Simulation summary

Formula  Space group  Theory  Result
MgEuRb2Sb2  P-4m2  r²SCAN+rVV10  quadrupole coupling size (Eu) 60.6 MHz; highest NQR line (Eu) 18.2 MHz; field gradient Vzz (Mg) 0.76 ×10²¹ V/m²; field gradient's asymmetry (Mg) 0.00; quadrupole coupling size (Mg) 3.68 MHz; highest NQR line (Mg) 1.10 MHz
Rh3MnSr2Ge4  P-4m2  DFT (r2SCAN)  quadrupole coupling size (Mn) 27.0 MHz; highest NQR line (Mn) 8.11 MHz
Mg8CuIn2  Immm  DFT (r2SCAN)  quadrupole coupling size (In) 65.3 MHz; highest NQR line (In) 10.8 MHz
VRb2CsSe4  I-42m  r²SCAN+rVV10  quadrupole coupling size (Rb) 23.8 MHz; highest NQR line (Rb) 12.0 MHz; field gradient Vzz (V) -0.131 ×10²¹ V/m²; field gradient's asymmetry (V) 0.00; quadrupole coupling size (V) 0.164 MHz; highest NQR line (V) 0.035 MHz
AlCdTlF6  Imma  DFT (r2SCAN)  quadrupole coupling size (Al) 5.46 MHz; highest NQR line (Al) 1.64 MHz
TiYSbO6  P312  DFT (r2SCAN)  quadrupole coupling size (O) 3.93 MHz; highest NQR line (O) 1.12 MHz
ZnNiSi  Pnma  DFT (r2SCAN)  quadrupole coupling size (Zn) 8.54 MHz; highest NQR line (Zn) 2.49 MHz; field gradient Vzz (Si) -2.20 ×10²¹ V/m²; field gradient's asymmetry (Si) 0.22
Ni3Mg2Si Laves phase  -  DFT (r2SCAN)  quadrupole coupling size (Ni) 15.4 MHz; highest NQR line (Ni) 8.85 MHz; field gradient Vzz (Si) -3.73 ×10²¹ V/m²; field gradient's asymmetry (Si) 0.00
CuBa2GeSi2  Fmmm  DFT (r2SCAN)  quadrupole coupling size (Ge) 26.7 MHz; highest NQR line (Ge) 4.44 MHz; field gradient Vzz (Si) 2.43 ×10²¹ V/m²; field gradient's asymmetry (Si) 0.31
La2ScPd3Sn4  P-4m2  DFT (r2SCAN)  quadrupole coupling size (Sc) 3.74 MHz; highest NQR line (Sc) 0.802 MHz
SrNiUSe3  Cmcm  DFT (r2SCAN)  quadrupole coupling size (Ni) 7.75 MHz; highest NQR line (Ni) 3.88 MHz
IrLaAsF  P4/nmm  DFT (r2SCAN)  quadrupole coupling size (As) 69.2 MHz; highest NQR line (As) 34.6 MHz; field gradient Vzz (F) 0.99 ×10²¹ V/m²; field gradient's asymmetry (F) 0.00
In4Pd2Sc  P4/mmm  DFT (r2SCAN)  quadrupole coupling size (In) 220 MHz; highest NQR line (In) 36.0 MHz
CrSc2Rb3Te6  C2/m  r²SCAN+rVV10  quadrupole coupling size (Cr) 0.899 MHz; highest NQR line (Cr) 0.509 MHz
In2BP3O12  P63/m  DFT (r2SCAN)  quadrupole coupling size (B) 2.34 MHz; highest NQR line (B) 1.17 MHz; field gradient Vzz (P) 3.77 ×10²¹ V/m²; field gradient's asymmetry (P) 0.52
Cu4Co3Zr2  Fmmm  DFT (r2SCAN)  quadrupole coupling size (Cu) 17.2 MHz; highest NQR line (Cu) 9.37 MHz
C13H15NOS2  P21  r²SCAN+rVV10  quadrupole coupling size (N) 3.49 MHz; highest NQR line (N) 2.75 MHz
Y3Mg3PdCuZn  P-6  DFT (r2SCAN)  quadrupole coupling size (Cu) 4.95 MHz; highest NQR line (Cu) 2.48 MHz; field gradient Vzz (Zn) 2.01 ×10²¹ V/m²; field gradient's asymmetry (Zn) 0.00; quadrupole coupling size (Zn) 5.94 MHz; highest NQR line (Zn) 1.78 MHz
Bi2AlSe4Br  C2/m  r²SCAN+rVV10  quadrupole coupling size (Al) 5.17 MHz; highest NQR line (Al) 1.51 MHz; field gradient Vzz (Br) -16.0 ×10²¹ V/m²; field gradient's asymmetry (Br) 0.72; quadrupole coupling size (Br) 119 MHz; highest NQR line (Br) 64.6 MHz
TiCrBa2Se6  P-3m1  r²SCAN+rVV10  quadrupole coupling size (Cr) 3.62 MHz; highest NQR line (Cr) 1.81 MHz; field gradient Vzz (Ti) -2.17 ×10²¹ V/m²; field gradient's asymmetry (Ti) 0.00; quadrupole coupling size (Ti) 12.9 MHz; highest NQR line (Ti) 2.77 MHz
SrBeF4 (strontium fluoroberyllate)  P21/c  DFT (r2SCAN)  quadrupole coupling size (Be) 0.122 MHz; highest NQR line (Be) 0.062 MHz
GaZn2La3  P4/mmm  DFT (r2SCAN)  quadrupole coupling size (Ga) 15.7 MHz; highest NQR line (Ga) 7.86 MHz
GaPtMo3N  P213  DFT (r2SCAN)  quadrupole coupling size (Ga) 5.05 MHz; highest NQR line (Ga) 2.52 MHz; field gradient Vzz (N) -0.04 ×10²¹ V/m²
TiScSb  I4/mmm  DFT (r2SCAN)  quadrupole coupling size (Ti) 18.2 MHz; highest NQR line (Ti) 3.88 MHz; field gradient Vzz (Sb) 1.16 ×10²¹ V/m²; field gradient's asymmetry (Sb) 0.89; quadrupole coupling size (Sb) 15.2 MHz; highest NQR line (Sb) 4.09 MHz
NiCo8Si4B2  I-42m  DFT (r2SCAN)  quadrupole coupling size (B) 0.708 MHz; highest NQR line (B) 0.368 MHz
CrCs4S4  P42/nmc  r²SCAN+rVV10  quadrupole coupling size (Cr) 4.34 MHz; highest NQR line (Cr) 2.17 MHz; field gradient Vzz (S) 5.05 ×10²¹ V/m²; field gradient's asymmetry (S) 0.23; quadrupole coupling size (S) 8.47 MHz; highest NQR line (S) 4.27 MHz
Au2Ca6NS  P21/c  r²SCAN+rVV10  quadrupole coupling size (S) 0.765 MHz; highest NQR line (S) 0.413 MHz
Y8Ga3Se4S  R-3m  DFT (r2SCAN)  quadrupole coupling size (S) 4.27 MHz; highest NQR line (S) 2.13 MHz
Sr2Bi2O5  P21/c  DFT (r2SCAN)  quadrupole coupling size (Bi) 654 MHz; highest NQR line (Bi) 106 MHz
Cs2ThB2O6  R-3m  DFT (r2SCAN)  quadrupole coupling size (Th) 911 MHz; highest NQR line (Th) 273 MHz; field gradient Vzz (B) 2.65 ×10²¹ V/m²; field gradient's asymmetry (B) 0.00; quadrupole coupling size (B) 2.60 MHz; highest NQR line (B) 1.30 MHz
LaPt2GaSi  P4/nmm  DFT (r2SCAN)  quadrupole coupling size (Ga) 10.9 MHz; highest NQR line (Ga) 5.44 MHz; field gradient Vzz (Si) -2.68 ×10²¹ V/m²; field gradient's asymmetry (Si) 0.00
MnIn2F6  P-1  r²SCAN+U  quadrupole coupling size (In) 377 MHz; highest NQR line (In) 61.1 MHz